Task: estimate the r2SCAN meta-GGA result for In2RuO6 (space group I-42m, #121).
Answer: density 6.15 g cm⁻³, energy above the lowest-energy combination of other phases 215 meV per atom, cohesive energy per atom 4.34 eV per atom and DOS at EF 0.02 per eV per atom

Q: What does DFT (PBEsol) give for MnFe (space group Pnma, #62)?
A: The density is 9.16 g cm⁻³ and the DOS at EF is 1.16 per eV per atom.

Q: What does r2SCAN meta-GGA give for VPd5S (space group P4/mmm, #123)?
A: The density is 9.60 g cm⁻³, the energy above the lowest-energy combination of other phases is 121 meV per atom, the cohesive energy per atom is 4.28 eV per atom and the DOS at EF is 0.47 per eV per atom.

Q: What does r2SCAN+U give for Ca3ZnCoO6 (space group C2/c, #15)?
A: The density is 4.41 g cm⁻³ and the energy above the lowest-energy combination of other phases is 68 meV per atom.

Task: estimate the r2SCAN meta-GGA result for HfNbC (space group Pmn21).
Answer: density 10.35 g cm⁻³, energy above the lowest-energy combination of other phases 102 meV per atom, cohesive energy per atom 7.44 eV per atom and DOS at EF 0.35 per eV per atom

Q: What does r2SCAN+rVV10 give for HfO(NO3)2 (hafnium(IV) oxynitrate) (space group R-3, #148)?
A: The density is 4.08 g cm⁻³, the energy above the lowest-energy combination of other phases is 49 meV per atom and the cohesive energy per atom is 4.90 eV per atom.

Task: estimate the r2SCAN meta-GGA result for LaAu2InO4 (space group P4mm).
Answer: density 9.20 g cm⁻³, energy above the lowest-energy combination of other phases 350 meV per atom, cohesive energy per atom 4.56 eV per atom and DOS at EF 0.11 per eV per atom

Q: What does r2SCAN meta-GGA give for SrMo2O6 (space group P1, #1)?
A: The density is 5.16 g cm⁻³, the energy above the lowest-energy combination of other phases is 67 meV per atom, the cohesive energy per atom is 5.83 eV per atom and the DOS at EF is 0.05 per eV per atom.

Q: What does r2SCAN meta-GGA give for L21 Fe2TiSi (spin-restricted)?
A: The density is 6.93 g cm⁻³ and the cohesive energy per atom is 5.20 eV per atom.

Q: What does r2SCAN meta-GGA give for Na2Os2Sb5 (space group Fmmm, #69) (spin-restricted)?
A: The density is 7.44 g cm⁻³, the cohesive energy per atom is 3.38 eV per atom and the DOS at EF is 0.604 per eV per atom.

Task: estimate the r2SCAN+U result for KCrF3 (space group I4/mcm).
Answer: density 3.35 g cm⁻³ and energy above the lowest-energy combination of other phases 47 meV per atom

Q: What does r2SCAN meta-GGA give for V2Cr3Si (space group P-3m1)?
A: The density is 6.24 g cm⁻³, the energy above the lowest-energy combination of other phases is 63 meV per atom, the cohesive energy per atom is 4.31 eV per atom and the DOS at EF is 0.48 per eV per atom.

Task: estimate the r2SCAN meta-GGA result for BaCu8Te6S (space group Pm-3, #200).
Answer: density 6.91 g cm⁻³, cohesive energy per atom 3.41 eV per atom and DOS at EF 0.241 per eV per atom

Q: What does r2SCAN meta-GGA give for W4Si3 (space group P4/nmm)?
A: The density is 13.58 g cm⁻³, the energy above the lowest-energy combination of other phases is 128 meV per atom, the cohesive energy per atom is 6.63 eV per atom and the DOS at EF is 0.25 per eV per atom.

Task: estimate the r2SCAN+U result for LiNi2Fe2ScO4(BO3)2 (space group Pbam, #55).
Answer: density 4.39 g cm⁻³

Q: What does r2SCAN+rVV10 give for ZnSnWSe5 (space group P1, #1)?
A: The density is 6.57 g cm⁻³, the energy above the lowest-energy combination of other phases is 44 meV per atom, the cohesive energy per atom is 3.94 eV per atom and the DOS at EF is 0.15 per eV per atom.